formula; system; theory; remark; ¹⁷O quadrupole coupling constant (C_Q) [MHz]
InGaZnO4 in a low-density amorphous state at 5.53 g/cm³; "O atom (bonded to 3 In and 1 Zn; 3.80 Å from the defect) at interstitial H (charge +1; as a hydroxyl; nearest metals In at 2.6 Å, In at 2.6 Å, Zn at 2.8 Å, Ga at 3.0 Å and Ga at 3.0 Å)"; HSE06 on r2SCAN geometries; "such values missed their lab check; a learned potential made the glass"; -1.67